DFT results

rVV10 predicts that trigonal Hf3Mo2Se9Te (P3m1) (at a pressure of 2 GPa) has a calculated Eg of 0.00 eV.
GGA-PBEsol predicts that CaCoNiSi2 (I-4m2) has a bulk elastic modulus of 119 GPa.